Computed values

| crystal | system | theory | remark | result |
|---|---|---|---|---|
| the reaction CH3OH* → CH3O* + H* on Ru(0001) precovered with 2.5 acac per nm² | 1.59 nm² cell, acac: acetylacetonate | r2SCAN+rVV10//rev-vdW-DF2 | the same calculation in rev-vdW-DF2 missed its lab check on clean surfaces' barriers | ETS − EIS, with the adsorbed reactant as initial state 0.79 eV; Ea,rev (from separately adsorbed products) 1.20 eV |
| the reactant complex of the gas-phase oxidative addition Rh(C2H4)Cp + PH3 → RhH(C2H4)(PH2)Cp | singlet | ωB97M-V//ωB97X-D3(BJ) | not checked against measurements | enthalpy minus the summed enthalpies of the isolated reactants, all at 298 K -158.3 kJ/mol |
| the reaction ScCp2Cl* → Sc(cyclo[CCHCHCHCH])CpCl* + H* on Al/Sc-terminated Al3Sc(111) precovered with 10.3 H per nm² | 2.03 nm² cell | RPBE//rev-vdW-DF2 | - | ETS(covered) − ETS(clean), both relative to the gas phase 0.77 eV |
| a bilayer of GaSe-type Ga2SSe (S-Ga-Ga-Se from the bottom) on H-MoTe2 in AbA BccB stacking | sites lettered from the bottom, anions in capitals, strained to a common lattice | rev-vdW-DF2 | not checked against measurements | valence band edge Ev relative to the vacuum above the top surface -4.986 eV; E_CBM w.r.t. the vacuum above the top surface -4.010 eV |